Crystal	Symmetry	Method	Density of electronic states g(E) within roughly 0.4 eV on either side of the Fermi level [states/eV per atom]	Spin polarization around the Fermi energy [%]	Largest atomic spin magnetic moment [Bohr magnetons]
Sc<sub>3</sub>Fe<sub>8</sub>Ga	Cm	GAM	0.948	-51.68	2.498